Computed values

compound  symmetry  system  theory  result
Mg3RhSn  Cmcm  (011) surface  DFT (PBEsol)  surface energy per unit area 1.01 J m⁻²
orthorhombic CuScSnS3  Pnma  -  HSE06 hybrid DFT  theoretical direct gap E_g^dir 1.92 eV; theoretical energy gap including spin-orbit interaction 1.56 eV